underdense amorphous InGaZnO4 of density 5.53 g/cm³, Ga atom (with a share of the trapped electrons; neighbours O at 1.88, 1.91 and 1.93 Å; nearest metal In at 2.62 Å; 3.0 Å from the defect) at interstitial H (charge -1; as a hydroxyl; nearest metals Ga at 2.6 Å, Ga at 2.7 Å, Zn at 2.8 Å, In at 2.9 Å and In at 3.0 Å)
functional: HSE06 on r2SCAN geometries
remark: such values missed their lab check; a learned potential made the glass; metals trap two of the electrons, and in HSE06 such forms are almost never as stable as charge +1; includes a lasting rearrangement of the glass
⁷¹Ga quadrupolar coupling constant C_Q: 26.3 MHz
asymmetry parameter η of the electric field gradient tensor: 0.30